Task: estimate the r2SCAN result for orthorhombic Cu6Au3BeZn5 in No. 44 (slab: large) (remark: +4.28 eV on another face).
Answer: ΔE(C*) − ΔE(CO*) computed with r2SCAN 3.64 eV